optB88-vdW//rev-vdW-DF2 gives an adsorbed layer of NH2 on Si-terminated CoSi2(111) (in-plane cell area 1.12 nm²) (remark: not checked against measurements) a mean formation energy per adsorbate (0.9 per nm², against NH3(g) and H2(g)) of -0.85 eV, a mean formation energy per adsorbate (3.6 per nm², against NH3(g) and H2(g)) of -0.73 eV, a mean formation energy per adsorbate (5.4 per nm², against NH3(g) and H2(g)) of -0.70 eV and a mean formation energy per adsorbate (8.1 per nm², against NH3(g) and H2(g)) of -0.69 eV.
RPBE//rev-vdW-DF2 predicts that N adatom layer on the Si-terminated (111) face of C54-type TiSi2 (in-plane cell area 1.36 nm²) (remark: not checked against measurements) has a mean formation energy per adsorbate (0.7 per nm², against N2(g)) of -0.70 eV, a mean formation energy per adsorbate (2.2 per nm², against N2(g)) of -0.80 eV and a mean formation energy per adsorbate (4.4 per nm², against N2(g)) of -0.83 eV.